Computed values

| formula | system | functional | remark | result |
|---|---|---|---|---|
| the reaction Mo(N(CH3)2)4* → Mo(N(CH3)2)3* + N(CH3)2* on Mo/N-terminated β-Mo2N(001) | - | harmonic transition-state theory on r2SCAN+rVV10//rev-vdW-DF2 | the same calculation in rev-vdW-DF2 missed its lab check on barriers; may include the slab's own magnetism | log10 of the forward rate constant in s⁻¹ (200 °C) 12.0; log10 of the forward rate constant in s⁻¹ (300 °C) 12.2; log10 of the forward rate constant in s⁻¹ (400 °C) 12.3 |
| CH<sub>3</sub>CH(CH<sub>3</sub>)NCCH<sub>2</sub>* → CH<sub>3</sub>C(CH<sub>3</sub>)NCCH<sub>2</sub>* + H* on the Si-terminated NiSi<sub>2</sub>(111) surface | - | harmonic transition-state theory on r2SCAN+rVV10//rev-vdW-DF2 | the same calculation in rev-vdW-DF2 missed its lab check on barriers | log10 of the forward rate constant in s⁻¹ (200 °C) 4.6; log10 of the forward rate constant in s⁻¹ (300 °C) 6.0; log10 of the forward rate constant in s⁻¹ (400 °C) 7.0; log10 of the backward rate constant in s⁻¹ (300 °C, per site at unit coverages) 7.8; log10 of the reaction probability per collision from the gas (300 °C) 0.0 |
| surface reaction CH<sub>2</sub>CHCH_ads → CHCHCH_ads + H_ads on CoAl(110), Al/Co termination | - | harmonic transition-state theory on r2SCAN+rVV10//rev-vdW-DF2 | the same calculation in rev-vdW-DF2 missed its lab check on barriers; the slab's lower magnetic state isn't used | log10 of the forward rate constant in s⁻¹ (200 °C) 10.5; log10 of the forward rate constant in s⁻¹ (300 °C) 10.9; log10 of the forward rate constant in s⁻¹ (400 °C) 11.2; log10 of the backward rate constant in s⁻¹ (300 °C, per site at unit coverages) 6.9 |
| the reaction RuO* → Ru* + O* on Ru(10-11) | - | harmonic transition-state theory on RPBE//rev-vdW-DF2 | - | log10 of the forward rate constant in s⁻¹ (200 °C) 10.4; log10 of the forward rate constant in s⁻¹ (300 °C) 10.9; log10 of the forward rate constant in s⁻¹ (400 °C) 11.2; log10 of the backward rate constant in s⁻¹ (300 °C, per site at unit coverages) 8.0 |
| the reaction CH3CCHCCH3* → CH3CCHCCH2* + H* on Al-terminated θ-CuAl2(001) | - | harmonic transition-state theory on rev-vdW-DF2 | this method missed its lab check on barriers | log10 of the forward rate constant in s⁻¹ (200 °C) 2.0; log10 of the forward rate constant in s⁻¹ (300 °C) 3.9; log10 of the forward rate constant in s⁻¹ (400 °C) 5.2; log10 of the backward rate constant in s⁻¹ (300 °C, per site at unit coverages) 3.9 |
| hexagonal MoSi<sub>2</sub>(10-11) surface reaction MoO(OH)Br<sub>2</sub>(ad) + H(ad) → MoOBr<sub>2</sub>(ad) + H<sub>2</sub>O(ad) (Si termination) | - | harmonic transition-state theory on r2SCAN+rVV10//rev-vdW-DF2 | the same calculation in rev-vdW-DF2 missed its lab check on barriers; only an estimate, as no saddle converged | log10 of the forward rate constant in s⁻¹ (200 °C, per site at unit coverages) -2.1; log10 of the forward rate constant in s⁻¹ (300 °C, per site at unit coverages) 0.6; log10 of the forward rate constant in s⁻¹ (400 °C, per site at unit coverages) 2.4; log10 of the backward rate constant in s⁻¹ (300 °C, per site at unit coverages) 4.9 |
| the reaction Ti(NH)F2* + H* → Ti(NH)F* + HF* on N/Ti-terminated TiN(100) | - | harmonic transition-state theory on rev-vdW-DF2 | this method missed its lab check on barriers; freeing the products takes more than this barrier; a reactant or product has no intact minimum | log10 of the forward rate constant in s⁻¹ (200 °C, per site at unit coverages) -8.1; log10 of the forward rate constant in s⁻¹ (300 °C, per site at unit coverages) -4.4; log10 of the forward rate constant in s⁻¹ (400 °C, per site at unit coverages) -1.9 |
| *SiI<sub>2</sub>OCH<sub>3</sub> → *CH<sub>3</sub>O + *SiI<sub>2</sub> on the Si-terminated (10-12) facet of TaSi<sub>2</sub> | - | harmonic transition-state theory on optB88-vdW//rev-vdW-DF2 | the same calculation in rev-vdW-DF2 missed its lab check on barriers | log10 of the forward rate constant in s⁻¹ (200 °C) 10.3; log10 of the forward rate constant in s⁻¹ (300 °C) 10.7; log10 of the forward rate constant in s⁻¹ (400 °C) 11.0; log10 of the backward rate constant in s⁻¹ (300 °C, per site at unit coverages) 11.1 |
| Al(C<sub>2</sub>H<sub>5</sub>)Br* → Al(C<sub>2</sub>H<sub>5</sub>)* + Br* on the Al-terminated Al<sub>3</sub>Ta(110) surface | - | harmonic transition-state theory on r2SCAN+rVV10//rev-vdW-DF2 | the same calculation in rev-vdW-DF2 missed its lab check on barriers; the saddle has no imaginary mode on a rigid slab | log10 of the forward rate constant in s⁻¹ (200 °C) 8.2; log10 of the forward rate constant in s⁻¹ (300 °C) 9.0; log10 of the forward rate constant in s⁻¹ (400 °C) 9.6; log10 of the backward rate constant in s⁻¹ (300 °C, per site at unit coverages) 12.7 |
| the reaction C2H4* → CH2CH* + H* on Ir(111) precovered with 3.9 CH3C per nm² | 1.03 nm² cell | harmonic transition-state theory on optB88-vdW//rev-vdW-DF2 | the same calculation in rev-vdW-DF2 missed its lab check on clean surfaces' barriers | log10 of the forward rate constant in s⁻¹ (200 °C) 7.6; log10 of the forward rate constant in s⁻¹ (300 °C) 8.5; log10 of the forward rate constant in s⁻¹ (400 °C) 9.1; log10 of the backward rate constant in s⁻¹ (300 °C, per site at unit coverages) 7.3 |
| elementary step SiBr<sub>3</sub>N(CH<sub>3</sub>)<sub>2</sub>* + * → SiBr<sub>2</sub>N(CH<sub>3</sub>)<sub>2</sub>* + Br* on C54-TiSi<sub>2</sub>(111) with Si termination | - | harmonic transition-state theory on RPBE//rev-vdW-DF2 | the reactant is unbound in this method, so this means little | log10 of the forward rate constant in s⁻¹ (200 °C) 5.5; log10 of the forward rate constant in s⁻¹ (300 °C) 6.8; log10 of the forward rate constant in s⁻¹ (400 °C) 7.7 |
| the reaction CH3C(C)O* → CH3CC* + O* on Ru/Si-terminated CsCl-type RuSi(110) | - | harmonic transition-state theory on rev-vdW-DF2 | this method missed its lab check on barriers; the barrier may be far too high, as the path may not begin at the reactant's lowest pose | log10 of the forward rate constant in s⁻¹ (200 °C) 5.3; log10 of the forward rate constant in s⁻¹ (300 °C) 6.7; log10 of the forward rate constant in s⁻¹ (400 °C) 7.7; log10 of the backward rate constant in s⁻¹ (300 °C, per site at unit coverages) 5.6 |